DFT results

hydroxylated monoclinic HfO2(-111) surface (2.3 terminal OH/nm², 2.3 bridging OH/nm²), Hf atom (in C9H17HfN2O3; bonded to 2 N and 3 C, and to 2 O of the surface) of the adsorbed product of the step O-Hf(C5H5)(NMe2)2* + O3 → O-Hf(NMe2)2(C5H5O3)* (earlier: HfCp(NMe2)3 binds at O-H and loses NMe2 as HNMe2), coverage 0.76 per nm²
functional: r²SCAN+rVV10
remark: the product may have lower forms
height relative to the topmost heavy atom of the surface before adsorption: 0.9 Å